First-principles data

formula	symmetry	theory	alloy formation enthalpy from the Amm2 parent compounds MgHfTiO5 and MgHfZrO5 [meV per atom]
Hf2Mg2O10TiZr	Cm, #8	GGA-PBEsol	3.221